Computed values

r2SCAN+D3(BJ) gives a neutral In-on-S antisite in InGa3Te3S (space group P3m1) (32-atom cell) an average nearest-neighbor outward relaxation at the defect site of 0.000 Å and a maximum host-atom displacement of 0.076 Å. DFT-r2SCAN gives a neutral Hf-site vacancy in calcium hafnium tantalum nitride Ca<sub>2</sub>HfTaN<sub>4</sub> (space group #10) (32-atom supercell) an average nearest-neighbor outward relaxation at the defect site of 0.162 Å and a maximum host-atom displacement of 0.207 Å. r2SCAN+D3(BJ) gives a neutral Se-on-Te antisite defect (next to 3 Pt) in ZrPt<sub>2</sub>Se<sub>4</sub>Te<sub>2</sub> (space group #156) (36-atom supercell) an average nearest-neighbor outward relaxation at the defect site of -0.034 Å and a maximum host-atom displacement of 0.105 Å. DFT-r2SCAN predicts that a neutral W-on-Ta antisite defect in Ta-Nb-W compound TaNbW<sub>6</sub> (space group #65) (32-atom supercell) has an average nearest-neighbor outward relaxation at the defect site of -0.019 Å and a maximum host-atom displacement of 0.020 Å.